## Ga2SiS2 in R3m
HSE06 results
theoretical least direct gap: 1.77 eV
theoretical band gap with spin-orbit coupling: 1.70 eV

## AuGaS2 in Ibam
HSE06 results
theoretical band gap: 1.45 eV

## Ce2Gd4NiO12 in P-1
r2SCAN results
magnetic moment: 0.00 μB per atom

## TiGeSiO6 in P321
HSE06 results
formation energy: -2.52 eV per atom